PET-OMAD-S (machine-learned potential) gives the (11-20) face of rhombohedral ScZrP2 (R-3m) (3.7 Å thick film) an E_surf of 1.60 J/m².